Computed values

r2SCAN ΔSCF on r2SCAN+rVV10 geometries run on pristine C54 TiSi2(001), Si atom (bonded to 2 H and 2 N, and to Si and 2 Ti of the surface) of intact adsorbed SiH2(NHtBu)2, surface concentration Γ = 0.64 nm⁻² (remark: its lab check passed, but had no case like this; the thin slab distorts; the surface is metastable, as it has a lower form; at best metastable, as a reacted form is lower) finished: Si 2p3/2 core-level binding energy (CLBE, Fermi-level reference, aligned to one measured peak) = 101.30 eV, ΔBE(Si 2p3/2) vs. the substrate peak = 2.33 eV, initial-state component of the Si 2p3/2 binding energy shift with respect to the substrate line = 1.58 eV, final-state contribution to the Si 2p3/2 core-level shift relative to the substrate peak = 0.75 eV
PBEsol + Landauer transport run on S-doped (20-21)[1-210] symmetric tilt grain boundary in hcp Ru, Ru-site substitution, solute areal density 4.18 nm⁻² (remark: the same calculation in r2SCAN missed its lab check on pure metals' clean boundaries; may not be converged) finished: Δγ_GB (specific resistance change from the clean GB) = 0.227 fΩ m², specific resistance = 0.699 fΩ m², R̄ = 51.1 %, Landauer conductance divided by cross-sectional area = 0.7313 ×10¹⁵ S/m²
a mean-field microkinetic model on optB88-vdW//rev-vdW-DF2 (worse than guessing on published processes) run on thermal ALD of NiSi on Ni/Si-terminated NiSi(010) (axes b < a < c) from Ni(PF3)4, then SiH2Cl2, doses: 10 Pa for 2 s then 100 Pa for 10 s, with 5 s purges (remark: this model missed its lab check; no growth of NiSi; that may be false, as this functional puts deposition too far uphill) finished: net Ni growth per cycle at 400 °C = 0.00 atoms/nm², net Si growth per cycle at 400 °C = 0.00 atoms/nm²
r2SCAN run on amorphous GaZnO_x (Ga/Zn = 1/1), O atom (bonded to 1 Ga and 3 Zn; 3.62 Å from the defect) at interstitial H (charge -1; as a hydroxyl; nearest metals Ga at 2.5 Å, Zn at 2.6 Å, Zn at 2.8 Å, Zn at 2.8 Å and Ga at 3.1 Å) (remark: not checked against measurements; a learned potential made the glass; metals trap two of the electrons; includes a lasting rearrangement of the glass; without the cell's charged background, about 0.2 eV higher per unit of positive charge; with the core hole its sign may differ) finished: initial-state oxygen 1s core-electron binding energy minus its mean value in the film without defects = 0.49 eV, initial-state O 1s core-level shift (CLS) from the same atom's binding energy in the pristine structure = 0.11 eV
CCSD(T) with measured sublimation enthalpies and rev-vdW-DF2's formation energy of the solid run on reaction 1/2 [ScCl3]2(g) + 4 SiH4(g) → ScSi(s) + 3 SiH3Cl(g) + 7/2 H2(g) finished: 298 K reaction enthalpy = 1.13 eV
r2SCAN ΔSCF on HSE06 geometries run on SiO2 on the polar faces of Al0.25Ga0.75N, N atom (bonded to 1 Al at 1.81 Å and 3 Ga at 1.92 to 2.02 Å; 2.0 Å from the defect's centre; 1.5 Å into the Al0.25Ga0.75N from the interface at the metal face (0001) of Al0.25Ga0.75N) at a Ga dangling bond (backed by three N) (charge 0; spin moment 1 μB; 0.5 Å into the Al0.25Ga0.75N from the interface at the metal face (0001) of Al0.25Ga0.75N) in a stack (remark: atoms' shifts narrowly missed their lab check; one small model of the interface; the mean of any spin-split line) finished: N 1s core-level shift relative to the same atom in the defect-free structure = -0.15 eV
HSE06 run on zinc-blende GaAs in F-43m, Mo on Ga's site, net spin 1 μB at charge 0 and 0 μB at charge -1 (remark: the spin is unsure; such values missed their lab check) finished: lattice relaxation energy in charge state 0, starting from the relaxed structure of charge state -1 = 0.07 eV, Huang-Rhys parameter for charge state 0, from the relaxed geometry of charge state -1 = 3.1, energy of the effective phonon mode at charge 0, 1D configuration coordinate for the 0/-1 transition = 20 meV, lattice relaxation energy in charge state -1, starting from the relaxed structure of charge state 0 = 0.07 eV, Huang-Rhys parameter for charge state -1, from the relaxed geometry of charge state 0 = 3.1, energy of the effective phonon mode at charge -1, 1D configuration coordinate for the 0/-1 transition = 20 meV
PBEsol on r2SCAN geometries run on CTa in Fm-3m, Sb_i defect (remark: not checked against measurements; it pushes an atom of C off its site) finished: E_sol(Sb) vs. bulk Sb = 12.98 eV
r2SCAN run on amorphous InZnO_x (In/Zn = 1/5), O atom (bonded to 4 Zn; 2.92 Å from the defect) at an O vacancy holding one H (charge -1; as H on metal; the missing O was bonded to 1 In and 3 Zn; nearest metals Zn at 1.9 Å, Zn at 2.0 Å, Zn at 2.1 Å, In at 2.6 Å and Zn at 3.1 Å) (remark: such values missed their lab check; a learned potential made the glass; metals trap two of the electrons, and in HSE06 such forms are almost never as stable as charge +1) finished: ¹⁷O quadrupolar coupling constant C_Q = 0.59 MHz, quadrupolar asymmetry parameter η_Q = 0.39
DD-r2SCAN run on m-HfO2, Ba_Hf–V_O pair, O sublattice position coordinated by 3 Hf atoms, mean separation 2.08 Å, total spin magnetization 1 μB (charge state -1), 0 μB (charge state -2) finished: (-/2-) level relative to the valence band maximum = 5.71 eV, (-/2-) level's depth below the conduction band minimum = 0.87 eV
a collision-limit estimate on CCSD(T)//PBE0-D3(BJ) run on gas-phase reaction Co(MeCp)(C4H6) → Co(MeCp) + butadiene, C4H6: butadiene (remark: not checked against measurements; a large T1 diagnostic; the program warned about an electronic state) finished: upper-bound log10 k(p→∞) at 200 °C, with k in s⁻¹ = -14.1, upper-bound log10 k(p→∞) at 300 °C, with k in s⁻¹ = -8.0, upper-bound log10 k(p→∞) at 400 °C, with k in s⁻¹ = -3.8
r2SCAN run on amorphous InGaO_x (In/Ga = 2/1), O atom (bonded to 3 In; 3.30 Å from the defect) at an O vacancy (charge 0; the missing O was bonded to 1 In and 2 Ga; nearest metals Ga at 1.7 Å, Ga at 2.0 Å, In at 2.4 Å, In at 2.9 Å and Ga at 3.7 Å) (remark: not checked against measurements; a learned potential made the glass; it may ionize in a larger cell; with the core hole its sign may differ) finished: initial-state oxygen 1s core-electron binding energy minus its mean value in the film without defects = 0.25 eV, initial-state O 1s core-level shift (CLS) from the same atom's binding energy in the pristine structure = 0.04 eV
r2SCAN molecular dynamics run on (2×1) O overlayer of 0.5 ML coverage on Mo(110), O in threefold hollows, one impact of a neutral 25 eV Ar atom, perpendicular impact 0.1 Å from the middle of the biggest gap between the top atoms, trajectory 1.57 Å from Mo 0.1 Å under the top and 1.60 Å from Mo 0.1 Å under the top, substrate T = 0 K (remark: one trajectory, not a mean) finished: kinetic energy of the retained atoms at the end of the 371 fs run = 6.25 eV, increase in potential energy at the end of the 371 fs run = 9.36 eV, cumulative energy removed by heat-bath damping at the end of the run (t = 371 fs) = 6.68 eV
HSE06 ΔSCF on r2SCAN+rVV10 geometries run on amorphous Al2O3 bearing 7.2 OH groups per square nanometer, O atom (bonded to C and Si; accepting an H bond from O) of intact adsorbed SiPh(OMe)3, surface concentration Γ = 0.45 nm⁻² (remark: not checked against measurements; one small patch, and a learned potential made the glass; the surface is metastable, as it has a lower form) finished: core-level O 1s binding-energy shift (relative to O bonded to C and Si in gaseous SiPh(OMe)3) = 0.42 eV
r2SCAN run on amorphous In-Ga oxide (In:Ga = 1:2), O atom (bonded to 1 In and 2 Ga; 3.80 Å from the defect) at an O vacancy (charge 0; the missing O was bonded to 2 In and 1 Ga; nearest metals Ga at 1.6 Å, In at 1.7 Å, In at 2.7 Å, In at 2.9 Å and Ga at 3.4 Å) (remark: such values missed their lab check; a learned potential made the glass) finished: ¹⁷O quadrupolar coupling constant C_Q = 4.96 MHz, quadrupolar asymmetry parameter η_Q = 0.33
r2SCAN+rVV10 run on Si(100)-(2×1) with two Cl atoms per dimer, one at each end, Cl atom (in AlCl2; bonded to Al; one of 2 alike) of reacted AlMeCl2 (split into AlCl3 (with Cl from the slab, with no bond to the surface) and CH3 (on Si)), surface concentration Γ = 0.85 nm⁻² (remark: other products may be lower) finished: chlorine–aluminum bond length = 2.08 Å, z coordinate relative to the highest non-hydrogen atom of the slab without adsorbate = 3.2 Å
ωB97M-V//r2SCAN+rVV10 run on InF3(01-12), ligand transfer F* + SiCl4 → Cl* + SiFCl3, which hands Cl to a top In atom (originally bonded to 6 F; already with 1 Cl in place of as many F), 1.17 nm² cell (remark: r2SCAN+rVV10 missed its lab check on barriers; a lower path may exist) finished: activation barrier relative to the adsorbed state = 0.70 eV, transition state energy with respect to the separated reactants = 0.21 eV
rev-vdW-DF2 run on OH-terminated α-cristobalite SiO2(101) with 4.9 single Si-OH groups per nm², band of the bend of OH bonded to Si (the 2nd highest in wavenumber of 4 such; one mode per cell) at the reacting site after the step O-Ru(C5H5)* + HCOOH → O-Ru(O2CH)* + CpH (earlier: RuCp2 binds at O-H and loses Cp as CpH), slab model with a cell area of 1.6 nm² (remark: such values missed their lab check in r2SCAN+rVV10; the product may have lower forms) finished: harmonic frequency ω = 985 cm⁻¹
harmonic transition-state theory on rev-vdW-DF2 run on the reaction Ir(CH2CHCHCH2)(Cp)* + O* → Ir(CH2CHCHCH2)* + cyclo[CH(O)CHCHCHCH]* on Ir(100) (remark: this method missed its lab check on barriers; the path may rise further; only an estimate, as no saddle converged) finished: log10 of the forward rate constant in site⁻¹ s⁻¹ at 200 °C and unit coverages = 9.0, log10 of the forward rate constant in site⁻¹ s⁻¹ at 300 °C and unit coverages = 9.5, log10 of the forward rate constant in site⁻¹ s⁻¹ at 400 °C and unit coverages = 9.9, log10 of the reverse rate constant in s⁻¹ at 300 °C, per site at unit coverages = -19.9
r2SCAN+rVV10//rev-vdW-DF2 run on reaction Zr(CH3NCH2)(N(CH3)2)* → Zr(N(CH3)2)* + CH3NCH2* on Al-terminated D023-ZrAl3(110) (remark: this method puts whole depositions too far uphill) finished: reaction energy at infinite separation of the adsorbed species = 1.08 eV
r2SCAN run on 4H-SiC in P63mc, As on Si's site next to Ge on Si's site, 4H polytype, charge +1, on the Si site with 4 C at 1.88 to 1.89 Å and the Si site with 4 C at 1.89 to 1.90 Å, atom: Ge with 4 C at 1.95 to 1.98 Å, part of the defect finished: ground-state q_Bader(Ge) = 1.50 e
harmonic transition-state theory on r2SCAN+rVV10//rev-vdW-DF2 run on reaction Al(N(CH3)2)2(iPr-amd)* → Al(N(CH3)2)(iPr-amd)* + N(CH3)2* on Al/Cu-terminated θ-CuAl2(101), iPr-amd: N,N'-diisopropylacetamidinate (remark: the same calculation in rev-vdW-DF2 missed its lab check on barriers) finished: log10 of the forward rate constant in s⁻¹ at 200 °C = 11.9, log10 of the forward rate constant in s⁻¹ at 300 °C = 12.1, log10 of the forward rate constant in s⁻¹ at 400 °C = 12.2, log10 of the reverse rate constant in s⁻¹ at 300 °C, per site at unit coverages = 3.0, log10 of the reactive sticking probability at 300 °C = 0.0
r2SCAN on r2SCAN+rVV10 geometries run on bare Cu2O (111) substrate, C atom (in C8H21N2Si; bonded to 3 H and C; one of 5 alike) of reacted SiH2(NHtBu)2 (split into C8H21N2Si (on Cu and O) and OH (with O from the slab, with no bond to the surface)), surface concentration Γ = 0.81 nm⁻² (remark: another termination may be more stable; the surface is metastable, as it has a lower form; includes a rearrangement of the slab; other products may be lower) finished: ground-state partial charge on C from Bader analysis = -0.02 e, q_Bader(C) with the core hole (hole charge included) = -1.12 e, change in adsorbate Bader electron population from the ground state to the core-hole state (overestimates electron transfer) = 0.17, difference between the highest and lowest initial-state C 1s shifts of like atoms = 0.36 eV
rev-vdW-DF2 run on Al(iPr-amd)(CH3)2 adsorbed on Co(0001), iPr-amd: N,N'-diisopropylacetamidinate (remark: some starts fell apart, so it may be short-lived) finished: maximum Al-C bond length within the adsorbate = 2.36 Å, longest carbon-carbon bond length in the adsorbate = 1.53 Å, adsorbate Al–N bond length = 1.94 Å, maximum C-N bond length within the adsorbate = 1.46 Å
HSE06 on r2SCAN+rVV10 geometries run on polar o-ZrO2 with 6.25% of the cations replaced by Sn, ε = 0% (biaxial), (001) film, Zr30Sn2O64 SQS supercell, uniform P reversal, spacer and polar layers trading places finished: calculated E_gap (at the transition state) = 5.58 eV
r2SCAN+rVV10 run on (0001) surface of GaN with three quarters of the topmost gallium atoms capped by NH2 and the remainder by NH3, etch step *Ga + *NH2 + HF(g) + NH3(g) → *Ga-F + NH3(g) + NH3(g) (HF turning NH2 into NH3, with NH3 as the proton's relay), in-plane supercell area: 1.05 nm2 (remark: the polar slab has an unscreened field) finished: product-state Ga-F distance between the atoms intended to bond = 3.59 Å
HSE06 on r2SCAN+rVV10 geometries run on polar Pca2₁ phase of HfO2 with 3.12 cat.% Sc and 3.12 cat.% P, stress-free boundary conditions, one quasirandom Hf30ScPO64 simulation cell, whole-cell polarization switching that swaps polar and spacer layers (remark: not checked against measurements; may be too low, as this method's own top may lie elsewhere; another path to the same state is lower) finished: ΔE_sw (switching barrier) = 38.8 meV per formula unit
r2SCAN+rVV10 run on bare W(110) slab, C atom (in C5H13O2Si; bonded to 2 H and 2 C) of reacted Si(nPr)(OMe)3 (split into C5H13O2Si (on W) and CH3O (on W)), surface concentration Γ = 0.67 nm⁻² (remark: other products may be lower) finished: carbon–hydrogen bond length = 1.10 Å, minimum bond distance r_min(C–C) = 1.52 Å, longest C-C bond distance = 1.53 Å, z coordinate relative to the highest non-hydrogen atom of the slab without adsorbate = 4.1 Å
HSE06 run on zircon-type O4SiZr, V_O–V_O pair, charge -1, spin 1/2, about C2 symmetry, nucleus: Zr with 6 O at 2.23 to 2.32 Å, with the most spin (remark: not checked against measurements; this charge is never the stable one) finished: ⁹¹Zr nuclear quadrupole coupling constant (NQCC) = -21.4 MHz, electric field gradient asymmetry parameter = 0.13
HSE06 on r2SCAN geometries run on amorphous GaZnO_x (Ga/Zn = 5/1), O atom (bonded to 3 Ga at 1.85 to 1.92 Å), pristine structure from quench run 5 (remark: such values missed their lab check; a learned potential made the glass) finished: ¹⁷O quadrupolar coupling constant C_Q = 5.46 MHz
r2SCAN molecular dynamics run on Si0.5Ge0.5(100)-(2×1):Cl surface with one Cl bonded to each dimer atom, one impact of a neutral 5 eV H atom, perpendicular incidence, path 0.53 Å from Cl lying 2.0 Å above the top and 1.22 Å from Ge lying at the top itself, slab temperature 0 K (remark: not checked against measurements; one trajectory, not a mean) finished: kinetic energy of the reflected hydrogen atom = 4.84 eV, percentage of initial kinetic energy retained by the reflected hydrogen = 96.9 %, H reflection angle (from the surface normal) = 72 degrees, angle between the incident and final velocities of the scattered H = 108 degrees
RPBE on r2SCAN geometries run on NiAl in Pm-3m, dissolved K, rich limits set by the pure elements or spontaneous vacancies, ignoring other compounds (remark: the same calculation in r2SCAN missed its lab check) finished: Ni-rich equilibrium activation enthalpy of diffusion via V_Al, with its most stable site as the zero of energy = 2.11 eV, equilibrium E_a for Al-vacancy-assisted diffusion from the ground-state site, Al-rich = 3.31 eV